Computed values

formula & symmetry & system & functional & remark & result \\
\hline
Si(100) (2×1) surface with two H per dimer, one on each dimer atom & - & reaction Si-H* + Sb(NMe2)3 → Si-Sb(NMe2)2* + HNMe2 (ligand exchange on a hydrogen-ended surface), lateral cell area of 1.18 nm² & r²SCAN+rVV10 & - & H-N distance at the transition state (a bond that the reaction forms) 1.39 Å; Sb-Si distance at the transition state (a bond that the reaction forms) 3.84 Å; Si-H distance at the transition state (a bond that the reaction breaks) 1.77 Å; Sb-N distance at the transition state (a bond that the reaction breaks) 2.16 Å; lower bound on the transition state's imaginary frequency 1009 cm-1 \\
P21/c monoclinic phase of Hf$_{0.5}$Zr$_{0.5}$O$_2$ with Y dopants on 3.12% of cation sites and P co-dopants on 3.12% & - & zero pressure, one Hf$_{15}$Zr$_{15}$YPO$_{64}$ SQS & HSE06 on r²SCAN+rVV10 geometries & not checked against measurements & theoretical band gap (counting any defect levels) 5.38 eV \\
inward hopping of S at the Si termination of C54-TiSi$_2$(111) & - & Miller indices for a < b < c, sulfur at 1.5 atoms/nm², surface-to-subsurface, from the lowest-energy surface site to the lowest-energy site 0–2.15 Å deep & rev-vdW-DF2 & not checked against measurements; the clean surface is partly reconstructed; the saddle leads to a state with a displaced host atom & overall barrier (without zero-point energy) 3.42 eV; zero-point correction to the barrier 0 eV \\
aqueous-phase oxidation of the Ge-Ge bond of Ge(OH)$_3$-GeH$_3$ (Ge cluster model) by PAA + HF & - & stepwise oxidation mechanism, with 3 additional explicit waters, etchant as a preformed complex at 1 M & ωB97M-V/C-PCM//B3LYP-D4 & this method missed its lab check; ωB97M-V's barriers for Ge and SiGe are far above those from measured etch rates & Gibbs energy barrier at 25 °C (largest rise from the reactants or any minimum reached first) 92.5 kJ/mol; log10 of the Eyring rate per bond in s⁻¹ (25 °C, 1 mol/L of preassociated etchant) -3.4 \\
decomposition of SiHCl$_3$* to SiHCl$_2$* + Cl* on the Ni/Si termination of NiSi(111) in the presence of preadsorbed nickel (7.8 atoms/nm²) & - & lateral cell area: 1.16 nm² & r²SCAN+rVV10//rev-vdW-DF2 & the same calculation in rev-vdW-DF2 missed its lab check on clean surfaces' barriers; the clean surface was searched harder than the layer; only an estimate, as no saddle converged; it binds differently on the clean surface & energy of the transition state less that on the clean surface, both relative to the gas -2.04 eV \\
Mn_Mo defect 5.2 Å below the Mo(111) surface & - & - & rev-vdW-DF2 & this method missed its lab check on pure metals & substitution energy (Mn taken from a free Mn atom, Mo returned to solid Mo) -3.30 eV \\
tetragonal NbAs & I4$_1$md & freestanding 1.13-nm-thick (112)-oriented thin film, 10-atomic-layer slab with inequivalent surfaces, ordered H overlayer adsorbed on the Nb-terminated top at a coverage of 3.2 atoms nm⁻², current in the [11-1] direction at 300 K & RPBE on rescaled r²SCAN geometries & not checked against measurements; functionals differ widely on its moments; a lower magnetic state may have been missed & ballistic conductance per width (Fermi level shifted by -0.2 eV) 1.74 G₀/nm; ballistic conductance per width (Fermi level shifted by -0.1 eV) 2.48 G₀/nm; ballistic conductance per width (Fermi level shifted by +0.1 eV) 2.24 G₀/nm; ballistic conductance per width (Fermi level shifted by +0.2 eV) 2.90 G₀/nm \\
In$_2$O$_3$ in the amorphous phase & - & In atom (bonded to 6 O at 2.06 to 2.31 Å), quenched sample no. 5, free of defects & HSE06 on r²SCAN geometries & such values missed their lab check, which had only other elements; a learned potential made the glass & quadrupole coupling C_Q of ¹¹⁵In 149 MHz \\
bare MgO(100) & - & band of the rock of CH3 bonded to Si (the highest in wavenumber of 3 such; 2 modes per cell) at the reacting site after the step SiMe3(NMe2) → SiMe3* + NMe2*, A$_{cell}$ = 1.4 nm² & r²SCAN+rVV10 & the product may have lower forms & share of the named motion in the band 62 % \\
o-HfO$_2$ & Pca2$_1$ & substitutional N on the O site adjacent to substitutional N on the O site, charge +3, spin 1/2, on the O site with 3 Hf at a mean 2.10 Å and the O site with 4 Hf at a mean 2.18 Å, about C1 symmetry, nucleus: O with 4 Hf at 2.14 to 2.28 Å, 4.39 Å from the atom with the most spin & r²SCAN on HSE06 geometries & the electron may be partly the host's own; in a test radical the isotropic part was over 25% off the all-electron value & isotropic ¹⁷O hyperfine coupling a -3.45 MHz; axial ¹⁷O hyperfine coupling b (A∥ = a + 2b) -1.46 MHz \\
orthorhombic ZrSi$_2$ & Cmcm & substitutional In on the Si site, most stable of the symmetry-inequivalent sites, chemical-potential limits from the pure elements or the onset of spontaneous vacancies, other compounds neglected & r2SCAN & not checked against measurements & solution energy (Zr-rich, In from bulk In) -0.22 eV; solution energy (Si-rich, In from bulk In) 0.57 eV \\
distorted cubic TaN(100) without adsorbates & - & intact adsorbed SiH2I2, at a coverage of 0.65/nm² & r²SCAN on r²SCAN+rVV10 geometries & the thin slab distorts; the surface is metastable, as it has a lower form; at best metastable, as a reacted form is lower & work function with the adsorbate 3.58 eV \\
amorphous gallium-zinc oxide (5:1 Ga:Zn) & - & O atom (of a hydroxyl; neighbours Ga at 1.89 Å (which has 4 O), Zn at 2.02 Å (4 O), Zn at 2.20 Å (5 O); H at 1.007 Å; 1.01 Å from the defect) at interstitial H (charge +1; as a hydroxyl; nearest metals Ga at 2.4 Å, Zn at 2.5 Å, Zn at 2.5 Å, Ga at 2.6 Å and Ga at 2.8 Å) & HSE06 ΔSCF on r²SCAN geometries & a learned potential made the glass; without the cell's charged background, about 0.2 eV higher per unit of positive charge & core-level O 1s binding-energy shift (relative to its element's mean in the defect-free film) 1.21 eV \\
cubic Y$_2$O$_3$ & - & Al$_{i}$ migration, path: the lowest for long-range travel, charge +1 & HSE06 & not checked against measurements & migration barrier 0.88 eV \\
bare Ge(001) slab with the (2×1) reconstruction & - & gain peak (mostly the symmetric B-H stretch of BH2 bonded to two Ge) in the infrared difference spectrum (after less before, reacting groups only, field normal to the surface, 20 cm-1 line width) of the step BH3(g) → BH2* + H* (at the two atoms of one dimer (bare Ge and bare Ge)), A$_{cell}$ = 2.6 nm² & r²SCAN+rVV10 & not checked against measurements; other bonds also changed, which the equation doesn't show; the product may have lower forms & infrared intensity gained (per cell, as that of one line of the same height) 17 km/mol \\
two-step thermal ALD cycle Ni(dmap)2 → Al(CH$_3$)$_3$ depositing Ni on Ni(111) & - & doses: 10 Pa for 2 s then 100 Pa for 10 s, with 5 s purges, dmap: 1-dimethylamino-2-propoxide & a mean-field microkinetic model on optB88-vdW//rev-vdW-DF2 (worse than guessing on published processes) & this model missed its lab check; the model has no sink for the precursor's carbon, so any that stays limits growth; no growth of Ni, with solid AlN favoured; that may be false, as this functional puts deposition too far uphill; the precursor alone deposits more if its residues can form a compound & net Ni growth per cycle (200 °C) 0.00 atoms/nm² \\
HfZrO$_4$ & Pc & substitutional La on the Zr site adjacent to substitutional Ta on the Hf site, polar orthorhombic phase, Hf and Zr in alternate (001) planes, charge -1, spin 1/2, about C1 symmetry, nucleus: Zr with 7 O at 2.04 to 2.26 Å, 3.45 Å from the atom with the most spin & DD-PBE0 on HSE06 geometries & not checked against measurements & quadrupole coupling eQVzz/h of ⁹¹Zr -13.3 MHz \\
cubic MgZn$_3$Se$_4$ & P-43m & substitutional Al on the Mg site, ordered alloy, elemental reference states for all atomic chemical potentials & r²SCAN with HSE06 band edges & not checked against measurements & formation energy with Fermi level in mid gap 0.62 eV; most stable charge with Fermi level in mid gap 1 e \\
cubic SiC & F-43m & Sc_Si at the C core of the 90° Shockley partial dislocation, Burgers vector 1/6⟨112⟩, line along ⟨110⟩, glide plane (111), core structure: glide set, with the double-period reconstruction, one defect per 12.3 Å of line & dielectric-dependent r²SCAN hybrid on r²SCAN geometries & the same calculation in r2SCAN missed its lab check in Si & binding energy to the dislocation (positive if they attract, Fermi level at mid-gap, charge 0 at the core and -1 in the bulk) 1.56 eV \\
normal spinel MgAl$_2$O$_4$ & - & substitutional Nb on the Al site & HSE06 & - & zero phonon line (electron capture at charge +2) 3.90 eV; relaxation energy (electron capture at charge +2) 1.23 eV; mean phonon energy (electron capture at charge +2) 90 meV; lower bound on the Huang Rhys factor (electron capture at charge +2) 13.7; classical barrier to nonradiative capture (electron capture at charge +2) 1.46 eV; emission peak if radiative (electron capture at charge +2) 2.68 eV \\
thermal-mode ALD Ru on Ru(0001) (precursor: RuH$_2$(PF$_3$)$_4$, co-reactant: O$_2$) & - & doses: 10 Pa for 2 s then 100 Pa for 10 s, with 5 s purges & a mean-field microkinetic model on r²SCAN+rVV10//rev-vdW-DF2 (worse than guessing on published processes) & this model missed its lab check; no growth of Ru, with solid RuO2 favoured; that may be false, as this functional puts deposition too far uphill; the precursor alone deposits more if its residues can form a compound & net Ru growth per cycle (400 °C) 0.00 atoms/nm² \\
amorphous multicomponent oxide with In, Ga and Zn cations in a mole ratio of 3:2:1 & - & O atom (bonded to 1 In and 2 Ga; 2.58 Å from the defect) at an O vacancy (charge +2; the missing O was bonded to 3 In and 1 Ga; nearest metals In at 2.3 Å, In at 2.4 Å, Ga at 2.4 Å, In at 2.5 Å and Ga at 3.7 Å) & HSE06 on r²SCAN geometries & such values missed their lab check; a learned potential made the glass & quadrupole coupling C_Q of ¹⁷O 4.86 MHz \\
S_O defect near the amorphous HfO$_2$/1L MoS$_2$ interface & - & distance to interface 1 = 1.2 Å, in a-HfO$_2$, Hf coordination number 3 & HSE06+D3(BJ) & one site in one model; a metastable level; includes a wider rearrangement of the stack; not converged with the cell's size; this method missed its lab check & transition level above valence band of amorphous HfO2 (+3/+2) 1.27 eV; transition level below conduction band of amorphous HfO2 (+3/+2) 4.29 eV \\
interstitial Ir atom in organosilicate glass (SiCOH) with a single methyl group per Si & - & E$_F$ = (E$_{VBM}$ + E$_{CBM}$)/2 & r²SCAN+rVV10 on r²SCAN geometries & not checked against measurements; the glass is a bond-switching model & most stable charge state 0.00 e \\
gas-phase protolytic ligand exchange between RhCl3 and HN(CH3)2 forming Rh(N(CH3)2)Cl2 and HCl & - & - & PW6B95-D3(BJ)//ωB97X-D3(BJ) & the same calculation in ωB97M-V missed its lab check on transition metals' reaction enthalpies; a ground state's spin is unsure & reaction enthalpy at 298 K -44.8 kJ/mol \\
wurtzite GaN & P63mc & Mn on Ga's site next to Sc on Ga's site, charge +1, spin 3/2, about Cs symmetry, nucleus: Ga with 4 N at 1.93 to 2.01 Å, 3.2 Å from the atom with the most spin, mean of 2 alike & HSE06 & the isotropic part lacks core polarization & principal ⁶⁹Ga hyperfine value (smallest in size) 19.2 MHz; principal ⁶⁹Ga hyperfine value (middle in size) 19.3 MHz; principal ⁶⁹Ga hyperfine value (largest in size) 22.0 MHz \\
α-Al$_2$O$_3$ & R-3c & substitutional La on the Al site adjacent to substitutional Mg on the Al site, charge 0, spin 1/2, about C1 symmetry, nucleus: O with 3 Al at 1.86 to 1.97 Å, 1 O at 2.12 Å and 1 Mg at 2.27 Å, with the most spin & DD-PBE0 on HSE06 geometries & - & isotropic ¹⁷O hyperfine coupling a -70.3 MHz; axial ¹⁷O hyperfine coupling b (A∥ = a + 2b) -83.6 MHz; quadrupole coupling eQVzz/h of ¹⁷O -7.93 MHz; net spin on the atom (in its Voronoi cell) 0.505 electrons \\
freestanding (-111)-oriented monoclinic HfO$_2$ (P21/c) thin film with a thickness of 6 cation layers & - & bare slab, 2 La_Hf + 1 V_O per 44 Å² cell, La in the 2nd cation layer & one-shot HSE06 on r²SCAN+rVV10 orbitals and geometries & not checked against measurements; includes a move of the O vacancy to the surface & solution energy (taking up hexagonal La2O3 and giving off monoclinic HfO2) 0.750 eV per La \\
pre-reactive complex in the gas-phase oxidative addition of SiH$_2$Cl$_2$ to Ir(Me-amd)(CO) giving IrH(Me-amd)(SiHCl$_2$)(CO) & - & singlet; Me-amd: N,N'-dimethylacetamidinate & ωB97X-D3(BJ) & - & Si-H distance (bond that the reaction breaks) 1.47 Å; Si-H Mayer bond order (bond that the reaction breaks) 0.93; Ir-Si distance (bond that the reaction forms) 3.57 Å; Ir-Si Mayer bond order (bond that the reaction forms) 0.04; Ir-H distance (bond that the reaction forms) 3.07 Å; Ir-H Mayer bond order (bond that the reaction forms) 0.00 \\
thermal ALD of CuAl2 on Al/Cu-terminated θ-CuAl2(101) from [Cu(Me-amd)]2, then AlH(CH3)2 & - & doses: 10 Pa for 2 s then 100 Pa for 10 s, with 5 s purges, Me-amd: N,N'-dimethylacetamidinate & a mean-field microkinetic model on optB88-vdW//rev-vdW-DF2 (worse than guessing on published processes) & this model missed its lab check; growth from the precursor alone may be false; the precursor already loosens a ligand as it lands; the model has no sink for the precursor's carbon, so any that stays limits growth; saturation is unsure, as dense layers rebuild the surface; growth, with solid AlN favoured; the amount may depend on the film's assumed reach; the co-reactant alone keeps depositing its own metal & net Al growth per cycle (100 °C) 34 atoms/nm²; net Cu growth per cycle (100 °C) 13 atoms/nm² \\
amorphous In-Ga-Zn oxide (In:Ga:Zn = 4:1:1) & - & O atom (bonded to 1 In and 2 Zn; 3.76 Å from the defect) at an O vacancy holding one H (charge +1; as H on metal; the missing O was bonded to 3 In and 1 Zn; nearest metals In at 2.2 Å, In at 2.3 Å, Zn at 2.5 Å, In at 2.6 Å and Ga at 3.3 Å) & r2SCAN & such values missed their lab check; a learned potential made the glass & quadrupole coupling C_Q of ¹⁷O 4.75 MHz; field-gradient asymmetry η 0.23 \\
gaseous C3H8 & - & name: propane & binary-encounter-Bethe (BEB) theory on G0W0 levels//ωB97X-D3(BJ) & this method missed its lab check & peak total electron-impact ionization cross section 9.19 Å² \\